WRuN (P4/nmm) by LDA -> mean density of states in a window of roughly ±0.4 eV centred on EF 0.688 states/eV per atom
ZnO (P42/mnm), (100) surface, 8.3 Å film by rigid-ion Morse (force field) -> γ_surf 0.95 J/m²